Computed values

We ran MACE-MPA-0 (machine-learned potential) on CdZn₃SSe₂Te [Ima2] and found that its aggregate shear-wave velocity VS is 1.990 km/s and its θD from elastic constants is 224.3 K.

When FeMnSr₃O₇ [I4mm] is calculated with GGA-PBEsol, the density of states within about 0.4 eV of the Fermi energy is 0.227 states/eV per atom and the maximum site-projected spin moment is 2.721 Bohr magnetons.

We ran r²SCAN on Y2Cu4GaAl3 [P-4m2] and found that its unit cell dimension a is 4.122 angstrom and its lattice parameter c is 10.02 angstrom.

We ran HSE06+D3(BJ) on a Co dopant on a Ni site in O1-nickel dioxide [P-3m1] (1 out of 18) (remark: doubtful: it includes the strain energy of another functional's geometry) and found that its ΔE_sub is -0.7 eV.